r2SCAN+rVV10 run on Cl-terminated Si(100)-(2×1) (one Cl per dimer atom), surface Si atom (bonded to Cl and 2 Si, and to C of the adsorbate; 1.9 Å below the adsorbate-free surface's top heavy atom) beside reacted HCOOH (inserted into a surface Si-Si bond), at a coverage of 0.85/nm² (remark: other products may be lower) finished: d(Si–Cl) = 2.04 angstrom, lower end of the Si–Si bond-length range = 2.33 angstrom, max. Si-Si bond distance = 2.35 angstrom, surface–adsorbate Si–C bond length = 1.90 angstrom